Simulation summary

At the DFT-HSE06 level, model 2 of an O vacancy with added 2 H near the a-SiO2/a-InGaZnO4 interface (a-SiO2 side of interface 1, d = 0.4 Å) (remark: one site in one model; includes a wider rearrangement of the stack; not checked against measurements) shows an energy gained by binding 2 separate interstitial H atoms from 5.0 Å into a-SiO2 (positive if bound), EF at the bottom of the a-InGaZnO4 conduction band of 1.27 eV.